Calculated properties

wet-chemical Si-Ge bond oxidation in SiGe (SiH3-GeH3 cluster) by aqueous H2O2 containing NH3, nonconcerted oxidation, 3 additional explicit H₂O, 1 M preformed etchant complex; LC-ωPBE-D3(BJ)/SMD//B3LYP-D4 (remark: this method missed its lab check; ωB97M-V's barriers for Ge and SiGe are far above those from measured etch rates); Gibbs energy of activation at 25 °C taken as the largest increase from the reactants or any preceding minimum: 102.3 kJ/mol; log10 of the per-bond transition state theory rate in s⁻¹ at 25 °C with 1 M preformed etchant complex: -5.1